Calculated properties

B2GP-PLYP-D3(BJ)//ωB97X-D3(BJ) gives the gas-phase dissociative ionization e⁻ + ZnCl2(NCMe) → ZnCl2 + MeCN⁺ + 2 e⁻ (NCMe: acetonitrile) (remark: not checked against measurements) a thermochemical threshold energy at 0 K of 12.72 eV.
optB88-vdW//r²SCAN+rVV10 gives tetrakis(dimethylamido)molybdenum adsorbed on a full inhibitor layer of (dimethylamino)trimethylsilane (bound by SiMe3(NMe2) + H* → SiC3H9* + C2H7N; 2.7 per nm²) on a-Al2O3 with an OH site density of 7.2 sites/nm² (1.11 nm² supercell) (remark: not checked against measurements; one patch of a glass that a learned potential made; the slab has a lower form) a molecular adsorption energy (negative if bound) of -0.94 eV.
ωB97M-V//ωB97X-D3(BJ) predicts that the gas-phase ligand exchange Rh(acac)(cod) + SiH2Cl2 → Rh(cod)Cl + SiH2ClOC(CH3)(CHC(CH3)(O)) (acac: acetylacetonate, cod: 1,5-cyclooctadiene) (remark: not checked against measurements; the saddle lies below the separated products) has an activation enthalpy at 298 K (from separated reactants, singlet path) of 47.4 kJ/mol.
optB86b-vdW gives a 4-layer stack of WSe2 in AbA BcB AbA BaB stacking (sites lettered from the bottom, anions in capitals) (remark: not checked against measurements) a computed band gap of 1.11 eV.
scalar-relativistic r²SCAN gives an isolated pair of neutral Cd and In atoms (lowest electronic state found, classical scattering by the repulsive part of the potential, In striking Cd at rest, by laboratory energy) (remark: not checked against measurements) a nuclear stopping cross section (at 202 eV) of 549 eV Å², a nuclear stopping cross section (at 606 eV) of 1070 eV Å², a nuclear stopping cross section (at 2021 eV) of 1990 eV Å² and a nuclear stopping cross section (at 6064 eV) of 3260 eV Å².
ωB97M-V//r²SCAN+rVV10 predicts that MeCHO adsorbed on dried amorphous SiO2, with strained, exposed Si and 1.4 free OH per nm² (intact molecule, surface coverage 0.69 nm^-2) (remark: the same calculation in r2SCAN+rVV10 missed its lab check; one small patch, and a learned potential made the glass; the surface is metastable, as it has a lower form; at best metastable, as a reacted form is lower in r2SCAN+rVV10) has an adsorption energy (negative if bound) of -1.21 eV.
rev-vdW-DF2 predicts that an overlayer of F atoms on β-Mo2N(001) (mixed Mo/N termination) (surface cell area 1.08 nm²) (remark: the surface itself rearranges; may be far too high, as forms that rebuild the surface were set aside) has a work function (22.2 per nm²) of 7.40 eV and a mean Bader charge per adsorbate (22.2 per nm²) of -0.55 e.
r²SCAN-D4//PBE0-D3(BJ) gives the gas-phase reaction TeH(hmds) → Te + SiMe3(NHSiMe3) (hmds: bis(trimethylsilyl)amido) (remark: not checked against measurements; spin-orbit coupling is treated only roughly) a reaction enthalpy at 298 K of 44.9 kJ/mol.
r²SCAN-D4//ωB97X-D3(BJ) gives the gas-phase ion-pair formation e⁻ + AlH(NMe2) → Al(NMe2)⁺ + H⁻ + e⁻ (remark: not checked against measurements) a thermochemical threshold energy at 0 K of 9.02 eV.
B3LYP-D4/C-PCM predicts that the cleavage of the Zn–O bond of the Zn(OH)(H2O)2–OZn(OH)(H2O)2 cluster by NH3 in aqueous solution (model of In, Ga, Zn or Sn oxide, e.g. IGZO or ITO) (3 additional explicit H₂O, etchant at 1 mol L⁻¹, path starting with binding of the new group at the metal center) (remark: this method missed its lab check; the metal has fewer neighbors than in many solids, so may react far more easily than its film; the metal may hold too few waters; ωB97M-V's barriers on metals are below measured ones; forms with a further bridge, which can be much lower, were left out) has a Gibbs energy rise at 25 °C (between the two points that set ωB97M-V's barrier) of 40.4 kJ/mol.
r²SCAN+rVV10 gives La-doped polar orthorhombic Hf0.5Zr0.5O2 (Pca2₁) with La on 6.25% of cation sites and charge-compensating vacancies on 1.56% of O sites ((001) film, -3% biaxial strain, one Hf15Zr15La2O63 SQS) an effective coordination number of La of 6.8, a mean bond length of La of 2.395 Å, an effective coordination number of Hf of 6.7, a mean bond length of Hf of 2.110 Å, an effective coordination number of Zr of 6.5 and a mean bond length of Zr of 2.118 Å.
rev-vdW-DF2 predicts that TiF4 adsorbate on Al3Ti(110), Al-terminated has a zero-point energy change on adsorption of 0.01 eV, a net Bader charge on the adsorbate of -2.08 e, a work function change on adsorption (one adsorbate per 1.4 nm²) of 0.19 eV and a highest harmonic wavenumber of the adsorbate of 469 cm-1.
r²SCAN + T-matrix and Boltzmann transport gives La on C's site in C [Fd-3m] (charge +1, no free-carrier scattering, 1e20 defects/cm³) (remark: this method missed its lab check on dopants that give free carriers) a mean phonon-defect scattering rate from the force-constant change alone (4 THz) of 0.33 ns⁻¹, a mean phonon-defect scattering rate from the force-constant change alone (6 THz) of 1.7 ns⁻¹, a mean phonon-defect scattering rate from the force-constant change alone (8 THz) of 6.0 ns⁻¹, a mean phonon-defect scattering rate from the force-constant change alone (12 THz) of 49 ns⁻¹, a mean phonon-defect scattering rate from the force-constant change alone (16 THz) of 210 ns⁻¹ and a mean phonon-defect scattering rate from the force-constant change alone (24 THz) of 160 ns⁻¹.
LAK on r²SCAN geometries gives a Zn atom (bonded to 4 O; 3.14 Å from the defect) at interstitial H (charge -1; as H on metal; nearest metals Zn at 1.6 Å, Zn at 1.7 Å, Zn at 2.4 Å, Zn at 2.6 Å and Zn at 3.1 Å) in amorphous InZnO_x (In/Zn = 1/5) (remark: such values missed their lab check; a learned potential made the glass; usually not the lowest form at this charge) a quadrupole coupling C_Q of ⁶⁷Zn of 12.5 MHz.
RPBE//r²SCAN+rVV10 gives the etch step *MoCl3 + *Cl → MoCl4(g) (the Mo is an adatom, and takes Cl from the terrace) on Mo(110) with 5.4 Cl/nm² on the terrace (1.12 nm² surface cell) (remark: not checked against measurements; a structure isn't fully relaxed; its electronic state is in doubt) a reaction energy (to the adsorbed products, before desorption) of -0.33 eV.
PBE0-D3(BJ)//ωB97X-D3(BJ) gives the pre-reactive complex for gas-phase ligand exchange between SiH3N(CH3)2 and BH3 to form SiH4 and BH2N(CH3)2 (2S+1 = 1) (remark: not checked against measurements) an enthalpy at 298 K relative to the separated reactants of -138.5 kJ/mol.
rev-vdW-DF2//r²SCAN+rVV10 gives the removal of one surface atom as Ni(g) on H adsorbed on clean Ni(100), coverage 4.2 nm⁻² (0.96 nm² surface cell) (remark: not checked against measurements; a rebuilt layer, which a real surface needn't reach; an upper bound; its electronic state is in doubt) a removal energy (at the easiest site found, with any ligands taken from the surface) of 5.75 eV.
optB88-vdW//rev-vdW-DF2 gives the reaction Al(acac)(CH3)* → Al(acac)* + CH3* on Al/Sc-terminated Al3Sc(111) (acac: acetylacetonate) (remark: this method puts whole depositions too far uphill) a reaction energy (each species adsorbed separately) of 0.61 eV.
RPBE//r²SCAN+rVV10 gives the reaction InCH3(g) + H* → InH(CH3)* (insertion in a surface bond) at a surface P atom on H-covered GaP(001), 2×2 reconstructed (one hydrogen bonded to each dimer, in-plane cell area 1.18 nm²) (remark: not checked against measurements) an activation barrier (from the adsorbed state) of 0.30 eV, a transition-state energy (relative to the separated reactants) of 0.45 eV, a reverse barrier of 0.95 eV and an overall barrier (largest rise from any state to a later one) of 0.45 eV.
optB88-vdW//rev-vdW-DF2 gives ring scission of cyclo[CCCHCHCH]* giving the open chain CCHCHCHC* on Si-terminated NiSi2(111) (remark: not checked against measurements; the surface itself rearranges) a reaction energy (each species adsorbed separately) of 1.07 eV.
HSE06 on r²SCAN+rVV10 geometries gives Pbca-HfO2 (antipolar orthorhombic polymorph) (+3% biaxial strain relative to the polar phase's (111) plane, lowest-energy orientation for this phase) (remark: not checked against measurements) an energy relative to the polar Pca21 film of 5.8 meV per formula unit.
HSE06 on r²SCAN geometries gives an In atom (bonded to 6 O at 2.08 to 2.27 Å) in amorphous-phase In2O3 (sample 2, generated by quenching, no defect introduced) (remark: such values missed their lab check, which had only other elements; a learned potential made the glass) a quadrupole coupling C_Q of ¹¹⁵In of 215 MHz.
r2SCAN predicts that Sn at the symmetric (10-11)[1-210] tilt GB in Ru (hcp) (segregant areal density 1.52 nm^-2) (remark: this method missed its lab check) has a segregation energy from its most stable site in bulk Ru (negative if bound) (most stable site) of -0.23 eV.
harmonic transition-state theory on RPBE//rev-vdW-DF2 gives the reaction B2* → 2 B* on Al-terminated γ-TiAl(110) (remark: the saddle has no imaginary mode on a rigid slab; the barrier may be too low, as DFT didn't follow the whole path) a log10 of the forward rate constant in s⁻¹ (200 °C) of -3.9, a log10 of the forward rate constant in s⁻¹ (300 °C) of -0.9, a log10 of the forward rate constant in s⁻¹ (400 °C) of 1.2 and a log10 of the backward rate constant in s⁻¹ (300 °C, per site at unit coverages) of 7.6.
PBEsol + a Boltzmann size-effect model gives YPd2Si2 [I4/mmm] (orientation-averaged, single crystal, diffuse surface scattering (p = 0)) (remark: not checked against measurements; its bulk resistivity comes from a calculation that missed its lab check) a thin-film resistivity at 295 K (5 nm thick) of 29.9 μΩ cm, a thin-film resistivity at 295 K (10 nm thick) of 23.7 μΩ cm, a thin-film resistivity at 295 K (20 nm thick) of 20.4 μΩ cm and a thin-film resistivity at 295 K (50 nm thick) of 18.4 μΩ cm.
HSE06 predicts that O vacancy with added N near the amorphous Al2O3/amorphous In3GaZn2O8 interface (d_int = 6.7 Å (in a-In3GaZn2O8, from interface #2)) (remark: one site in one model; not checked against measurements) has a binding energy (positive if bound) relative to a free N atom (charge 0 before and after) of 2.72 eV.
HSE06 ΔSCF on r²SCAN geometries gives a substitutional Ir impurity in elemental silicon (Si) (charge +1, atom: Si with 1 Ir at 2.33 Å and 3 Si at 2.38 Å, 2.3 Å from the defect) (remark: such values missed their lab check; one k-point can split like atoms by about 0.3 eV; the frozen core may make Si's shifts 10 to 20% too large) a core-level Si 2p binding-energy shift (relative to the perfect crystal) of 0.48 eV.
r²SCAN+rVV10 predicts that bis(cyclopentadienyl)dimethylhafnium adsorbed on a full inhibitor layer of 3-hexyne (bound by hexyne → C6H9* + ½ H2; 3.4 per nm²) on clean W(110) (1.48 nm² supercell) has a shortest distance from the molecule's H to an inhibitor's H of 2.21 Å, a height of the precursor's Hf above the undisturbed layer's top heavy atom of 3.6 Å and a net Bader charge of the adsorbed molecule of -0.01 e.
rev-vdW-DF2 + harmonic transition-state theory gives inward diffusion of O at the Al-terminated θ-CuAl2(001) surface (1.4 O atoms/nm², from its most stable site on the surface to that up to 2.15 Å deep) (remark: not checked against measurements) a log10 of the rate constant in s⁻¹ (200 °C) of -5.3, a log10 of the rate constant in s⁻¹ (300 °C) of -2.1 and a log10 of the rate constant in s⁻¹ (400 °C) of 0.1.
one-shot HSE06 on r²SCAN+rVV10 orbitals and geometries predicts that a freestanding (100)-oriented antipolar Pbca ZrO2 thin film with a thickness of 6 cation layers (indexed with a = 10.1 Å, b = 5.3 Å, c = 5.1 Å, 1 × (3 O → 2 N) per face per 27 Å² cell) (remark: this method missed its lab check; the k-mesh can miss a band edge) has an ionisation energy (from the bulk band edge, mean of both faces) of 6.88 eV.
HSE06-D3(BJ)//r²SCAN+rVV10 predicts that the reaction Al(HCOO)3* → Al vacancy + Al(HCOO)3(g) at a top Al atom (originally bonded to 4 F and 2 O) on amorphous form of AlOF (after surface restructuring, in a cell of 1.39 nm²) (remark: not checked against measurements; a state may be metastable; one site of one small amorphous model) has a desorption energy of the etch product of 5.23 eV.
LDA predicts that rutile TiO2 with 1 Sc for Ti and 1 Cl for O in 8 formula units (lowest arrangement found, stress-free, space group Cm, the ideal rutile cell's axes a ≤ b) (remark: not checked against measurements; undoped rutile TiO2 comes out much too soft; includes local shifts around the defects) has a mean polar displacement of Ti along a of 0.076 Å, a mean polar displacement of Ti along b of 0.046 Å and a mean polar displacement of Ti along c of 0.000 Å.